Computed values

Formula; Symmetry; Case; Method; Remark; Result
Ag2MnAlTe4; I-4; temperature: 300 K; r2SCAN+rVV10; "metallic, and in good metals electrons carry most of the heat; the lattice part leaves out scattering by electrons, so may be too high"; "lattice thermal conductivity along the a axis 1.6 W/m-K; lattice thermal conductivity along the b axis 1.6 W/m-K; phonon thermal conductivity parallel to c 1.8 W/m-K"
BaVAs2O8; P21/c; at 600 K; r2SCAN+U; -; "lattice thermal conductivity along the a axis 0.87 W/m-K; lattice thermal conductivity along the b axis 0.92 W/m-K; phonon thermal conductivity parallel to c 0.96 W/m-K"
InB5O8(OH)2; C2; at 300 K; r2SCAN; -; "lattice thermal conductivity along the a axis 16 W/m-K; lattice thermal conductivity along the b axis 16 W/m-K; phonon thermal conductivity parallel to c 15 W/m-K"
ordered Ga0.5Al0.5P; R3m; temperature: 600 K; r2SCAN; -; "lattice thermal conductivity along the a axis 26 W/m-K; lattice thermal conductivity along the b axis 26 W/m-K; phonon thermal conductivity parallel to c 20 W/m-K"
WMo3Te2Se6; P-6m2; temperature: 300 K; r2SCAN+rVV10; -; "lattice thermal conductivity κL 28 W/m-K; phonon thermal conductivity of the isotopically pure crystal 30 W/m-K; lattice thermal conductivity including grain-boundary scattering (100 nm grains) 12 W/m-K; lattice heat diffusivity 16 mm²/s; volumetric heat capacity at constant volume 1.76 MJ/(m³ K); anharmonic phonon linewidth as a percentage of phonon frequency (weighted by heat capacity) 0.33"
CoRhAsO6; P-31c; at 300 K; r2SCAN+U; -; "lattice thermal conductivity κL 15 W/m-K; phonon thermal conductivity of the isotopically pure crystal 15 W/m-K; lattice thermal conductivity including grain-boundary scattering (100 nm grains) 8.9 W/m-K; lattice heat diffusivity 5.1 mm²/s; volumetric heat capacity at constant volume 2.93 MJ/(m³ K); anharmonic phonon linewidth as a percentage of phonon frequency (weighted by heat capacity) 1.1"
Lu2Co(SO4)2(TeO3)2; P-1; temperature: 300 K; r2SCAN+U; -; "lattice thermal conductivity κL 2.2 W/m-K; phonon thermal conductivity of the isotopically pure crystal 2.2 W/m-K; lattice thermal conductivity including grain-boundary scattering (100 nm grains) 1.6 W/m-K; lattice heat diffusivity 1.1 mm²/s; volumetric heat capacity at constant volume 2.07 MJ/(m³ K); anharmonic phonon linewidth as a percentage of phonon frequency (weighted by heat capacity) 2.8"
ZnFe(CO3)2; P-1; temperature: 300 K; r2SCAN+U; -; "lattice thermal conductivity along the a axis 5.7 W/m-K; lattice thermal conductivity along the b axis 5.8 W/m-K; phonon thermal conductivity parallel to c 5.3 W/m-K"
SbP5; Cm; temperature: 600 K; r2SCAN+rVV10; -; "lattice thermal conductivity along the a axis 1.5 W/m-K; lattice thermal conductivity along the b axis 7.5 W/m-K; phonon thermal conductivity parallel to c 0.56 W/m-K"
LaCuSeS; P21/c; at 300 K; r2SCAN; -; "lattice thermal conductivity κL 1.4 W/m-K; phonon thermal conductivity of the isotopically pure crystal 1.4 W/m-K; lattice thermal conductivity including grain-boundary scattering (100 nm grains) 1.1 W/m-K; lattice heat diffusivity 0.79 mm²/s; volumetric heat capacity at constant volume 1.81 MJ/(m³ K); anharmonic phonon linewidth as a percentage of phonon frequency (weighted by heat capacity) 5.1"
FeSi4P4; P1; temperature: 300 K; r2SCAN; -; "lattice thermal conductivity along the a axis 45 W/m-K; lattice thermal conductivity along the b axis 44 W/m-K; phonon thermal conductivity parallel to c 46 W/m-K"
Cu2SiSe2S; Cmc21; temperature: 300 K; r2SCAN; -; "lattice thermal conductivity κL 4.2 W/m-K; phonon thermal conductivity of the isotopically pure crystal 4.3 W/m-K; lattice thermal conductivity including grain-boundary scattering (100 nm grains) 1.7 W/m-K; lattice heat diffusivity 2.2 mm²/s; volumetric heat capacity at constant volume 1.93 MJ/(m³ K); anharmonic phonon linewidth as a percentage of phonon frequency (weighted by heat capacity) 3.2"
SrMnSn; P4/nmm; temperature: 300 K; r2SCAN; -; "lattice thermal conductivity κL 4.0 W/m-K; phonon thermal conductivity of the isotopically pure crystal 4.1 W/m-K; lattice thermal conductivity including grain-boundary scattering (100 nm grains) 2.8 W/m-K; lattice heat diffusivity 2.8 mm²/s; volumetric heat capacity at constant volume 1.43 MJ/(m³ K); anharmonic phonon linewidth as a percentage of phonon frequency (weighted by heat capacity) 0.93"
GeNb2O6; Cc; temperature: 600 K; r2SCAN; -; "lattice thermal conductivity along the a axis 2.2 W/m-K; lattice thermal conductivity along the b axis 2.5 W/m-K; phonon thermal conductivity parallel to c 3.0 W/m-K"
AgMgIrF6; P-31c; temperature: 600 K; r2SCAN; -; "lattice thermal conductivity along the a axis 1.4 W/m-K; lattice thermal conductivity along the b axis 1.4 W/m-K; phonon thermal conductivity parallel to c 0.57 W/m-K"
Ca2(BO3)Cl; P21/c; temperature: 300 K; r2SCAN; -; "lattice thermal conductivity κL 3.7 W/m-K; phonon thermal conductivity of the isotopically pure crystal 3.8 W/m-K; lattice thermal conductivity including grain-boundary scattering (100 nm grains) 2.9 W/m-K; lattice heat diffusivity 1.8 mm²/s; volumetric heat capacity at constant volume 2.03 MJ/(m³ K); anharmonic phonon linewidth as a percentage of phonon frequency (weighted by heat capacity) 1.7"
La4Cu6MnS10; P-1; temperature: 300 K; r2SCAN; -; "lattice thermal conductivity κL 0.83 W/m-K; phonon thermal conductivity of the isotopically pure crystal 0.84 W/m-K; lattice thermal conductivity including grain-boundary scattering (100 nm grains) 0.73 W/m-K; lattice heat diffusivity 0.42 mm²/s; volumetric heat capacity at constant volume 2.00 MJ/(m³ K); anharmonic phonon linewidth as a percentage of phonon frequency (weighted by heat capacity) 7.8"
BaSb2O4; C2/m; at 300 K; r2SCAN+rVV10; -; "lattice thermal conductivity κL 3.0 W/m-K; phonon thermal conductivity of the isotopically pure crystal 3.0 W/m-K; lattice thermal conductivity including grain-boundary scattering (100 nm grains) 2.4 W/m-K; lattice heat diffusivity 1.8 mm²/s; volumetric heat capacity at constant volume 1.66 MJ/(m³ K); anharmonic phonon linewidth as a percentage of phonon frequency (weighted by heat capacity) 3.7"
neodymium oxyhydride; P4/nmm; temperature: 600 K; r2SCAN; -; "lattice thermal conductivity κL 6.1 W/m-K; phonon thermal conductivity of the isotopically pure crystal 6.2 W/m-K; lattice thermal conductivity including grain-boundary scattering (100 nm grains) 4.0 W/m-K; lattice heat diffusivity 2.5 mm²/s; volumetric heat capacity at constant volume 2.48 MJ/(m³ K); anharmonic phonon linewidth as a percentage of phonon frequency (weighted by heat capacity) 4.7"
Bi2MgTiO6; R3; at 300 K; r2SCAN; -; "lattice thermal conductivity along the a axis 2.6 W/m-K; lattice thermal conductivity along the b axis 2.6 W/m-K; phonon thermal conductivity parallel to c 2.4 W/m-K"
dysprosium tantalate; P2/c; temperature: 600 K; r2SCAN; -; "lattice thermal conductivity κL 3.7 W/m-K; phonon thermal conductivity of the isotopically pure crystal 3.7 W/m-K; lattice thermal conductivity including grain-boundary scattering (100 nm grains) 3.0 W/m-K; lattice heat diffusivity 1.2 mm²/s; volumetric heat capacity at constant volume 3.13 MJ/(m³ K); anharmonic phonon linewidth as a percentage of phonon frequency (weighted by heat capacity) 4.2"
ordered BeTe0.75Se0.25; P-4m2; temperature: 600 K; r2SCAN; -; "lattice thermal conductivity along the a axis 20 W/m-K; lattice thermal conductivity along the b axis 20 W/m-K; phonon thermal conductivity parallel to c 14 W/m-K"
ZnInPS; R3m; temperature: 300 K; r2SCAN; -; "lattice thermal conductivity along the a axis 12 W/m-K; lattice thermal conductivity along the b axis 12 W/m-K; phonon thermal conductivity parallel to c 15 W/m-K"
tantalum triselenide; P21/m; temperature: 600 K; r2SCAN+rVV10; "metallic, and in good metals electrons carry most of the heat; the lattice part leaves out scattering by electrons, so may be too high"; "lattice thermal conductivity κL 3.2 W/m-K; phonon thermal conductivity of the isotopically pure crystal 3.2 W/m-K; lattice thermal conductivity including grain-boundary scattering (100 nm grains) 2.2 W/m-K; lattice heat diffusivity 1.7 mm²/s; volumetric heat capacity at constant volume 1.87 MJ/(m³ K); anharmonic phonon linewidth as a percentage of phonon frequency (weighted by heat capacity) 1.9"
Zn5In2S8; I-4m2; temperature: 300 K; r2SCAN; -; "lattice thermal conductivity along the a axis 9.7 W/m-K; lattice thermal conductivity along the b axis 9.7 W/m-K; phonon thermal conductivity parallel to c 10 W/m-K"
ferric bromide; R-3; temperature: 600 K; r2SCAN+U+rVV10; -; "lattice thermal conductivity along the a axis 1.6 W/m-K; lattice thermal conductivity along the b axis 1.6 W/m-K; phonon thermal conductivity parallel to c 0.34 W/m-K"
delafossite CuCoO2; R-3m; temperature: 600 K; r2SCAN+U; -; "lattice thermal conductivity κL 47 W/m-K; phonon thermal conductivity of the isotopically pure crystal 48 W/m-K; lattice thermal conductivity including grain-boundary scattering (100 nm grains) 27 W/m-K; lattice heat diffusivity 12 mm²/s; volumetric heat capacity at constant volume 3.82 MJ/(m³ K); anharmonic phonon linewidth as a percentage of phonon frequency (weighted by heat capacity) 4.5"
molybdenum ferrite; C2/m; temperature: 300 K; r2SCAN+U; -; "lattice thermal conductivity κL 19 W/m-K; phonon thermal conductivity of the isotopically pure crystal 19 W/m-K; lattice thermal conductivity including grain-boundary scattering (100 nm grains) 9.5 W/m-K; lattice heat diffusivity 6.5 mm²/s; volumetric heat capacity at constant volume 2.83 MJ/(m³ K); anharmonic phonon linewidth as a percentage of phonon frequency (weighted by heat capacity) 1.2"
YMoN3; Pmc21; temperature: 600 K; r2SCAN; -; "lattice thermal conductivity κL 3.4 W/m-K; phonon thermal conductivity of the isotopically pure crystal 3.4 W/m-K; lattice thermal conductivity including grain-boundary scattering (100 nm grains) 2.8 W/m-K; lattice heat diffusivity 1.2 mm²/s; volumetric heat capacity at constant volume 2.90 MJ/(m³ K); anharmonic phonon linewidth as a percentage of phonon frequency (weighted by heat capacity) 4.3"
ordered Ba1.5Ca0.5Si; Ibam; temperature: 600 K; r2SCAN; -; "lattice thermal conductivity κL 0.58 W/m-K; phonon thermal conductivity of the isotopically pure crystal 0.58 W/m-K; lattice thermal conductivity including grain-boundary scattering (100 nm grains) 0.51 W/m-K; lattice heat diffusivity 0.53 mm²/s; volumetric heat capacity at constant volume 1.10 MJ/(m³ K); anharmonic phonon linewidth as a percentage of phonon frequency (weighted by heat capacity) 6.1"
OsAl2; I4/mmm; at 300 K; r2SCAN; -; "lattice thermal conductivity along the a axis 23 W/m-K; lattice thermal conductivity along the b axis 23 W/m-K; phonon thermal conductivity parallel to c 23 W/m-K"
MgHfO3; R-3; at 300 K; r2SCAN; -; "lattice thermal conductivity along the a axis 9.1 W/m-K; lattice thermal conductivity along the b axis 9.1 W/m-K; phonon thermal conductivity parallel to c 8.9 W/m-K"